Formula	Symmetry	Case	Theory	Ead (intact H2O, r2SCAN) [eV]
ordered Hf0.25Zr0.75 (11-21) surface	P63/mmc, no. 194	-	r2SCAN meta-GGA	-1.08
MoNiP2 (10-13) surface	P63/mmc, no. 194	-	r2SCAN meta-GGA	-0.64
BaPdIn2Sn	I4mm	(112) surface	r2SCAN meta-GGA	-0.66
antiperovskite Sc3InN (100) surface	Pm-3m, no. 221	-	r2SCAN meta-GGA	-0.80